First-principles data

[PBEsol] monoclinic Hg6SSe5 [#8], neutral Se interstitial, supercell of 24 atoms: calculated electronic gap between occupied and empty levels = 0.000 eV
[PBEsol] cubic NbO [#221], Ce dopant on a Nb site, substituted fraction x = 1/12: electronic density of states near the Fermi level (within about 0.4 eV) = 0.493 states/eV per atom
[r²SCAN] cubic LaU3As4 [#221]: electronic density of states near the Fermi level (within about 0.4 eV) = 0.991 states/eV per atom, spin polarization P close to the Fermi level = 79.52 %, maximum atom-resolved spin moment = 2.516 Bohr magnetons, ΔH_mix relative to UAs (Fm-3m) and LaAs (Fm-3m) = 6.459 meV atom⁻¹
[HSE06] orthorhombic CsCNSe [#62], (010)-oriented surface, d_slab = 15.9 Å: ionization potential = 5.80 eV
[r²SCAN+SOC] orthorhombic MoPtNi2 [#62], Au dopant on a Pt site, substituted fraction x = 1/8: electronic density of states near the Fermi level (within about 0.4 eV) = 0.746 states/eV per atom
[r²SCAN] tetragonal Sr2PtZn3Ga4 [#115], neutral Ga monovacancy (site 1 of 3), supercell of 30 atoms: avg. 1NN radial relaxation around the defect (+ outward, − inward) = -0.042 Å, largest host-atom relaxation distance = 0.250 Å
[PBEsol] cubic PtZn7 [#225], Ga dopant on a Pt site, substituted fraction x = 1/4: energy of substitution = 1.74 eV
[PBEsol] orthorhombic IrRhCoAl3 [#25], neutral Co monovacancy (site 1 of 2), supercell size: 48 atoms, reference: pure elements: defect formation energy = 1.06 eV
[PBEsol] monoclinic BeCuGaSe3 [#8], (010)-oriented surface, d_slab = 7.7 Å: ionization potential = 5.30 eV
[MACE-MPA-0 (machine-learned potential)] monoclinic SrLaGa2 [#11]: incompressibility = 33 GPa
[TM] monoclinic PtSe4 [#14], two-dimensional crystal, 1L nanosheet (remark: doubtful: it includes the strain energy of another functional's geometry): ΔHf = -0.11 eV atom⁻¹
[PBEsol] orthorhombic Fe6CoPd5 [#71]: incompressibility = 198 GPa
[r²SCAN] monoclinic CuCo2Ge2 [#13], In dopant on a Ge site (9-fold site), substituted fraction x = 1/12: electronic density of states near the Fermi level (within about 0.4 eV) = 0.472 states/eV per atom, spin polarization P close to the Fermi level = -5.95 %, total spin moment per cell = 5.269 Bohr magnetons, maximum atom-resolved spin moment = 0.843 Bohr magnetons
[HSE06] ZrNiAuAl [P-3m1], (10-10) surface, 7.4 Å film: WF = 3.89 eV
[PBEsol] Hf2WIrO8 [Cmm2], neutral Hf vacancy (site 2 of 2), 24-atom cell, from the pure elements: defect formation energy = 7.32 eV
[PBEsol] ZrTiGeSi3 [C2221], neutral Si vacancy (14-fold site), 36-atom cell, from the pure elements: defect formation energy = 2.58 eV